First-principles data

HSE06-D3(BJ) on r²SCAN+rVV10 geometries gives a bilayer of HfSSe (S-Hf-Se from the bottom) on GaSe in AbbA AbC stacking (stacking written from the bottom layer up, anion sites capitalized, lattice mismatch fully accommodated by strain) (remark: not checked against measurements; sensitive to the layer spacing, which this method didn't relax) an E_rel vs. AbbA BcA stacking of 107.16 meV per unit cell.
optB86b-vdW gives a parallel bilayer of MgBr2 on GaSe midway between AbbA BcA and AbbA CaB stacking (stacking written from the bottom layer up, anion sites capitalized, lattice mismatch fully accommodated by strain) (remark: not checked against measurements; sensitive to the choice of valence shells) an E_rel vs. AbbA BcA stacking of 12.23 meV per unit cell and a vertical distance between the nearest atomic planes of adjacent layers of 3.370 Å.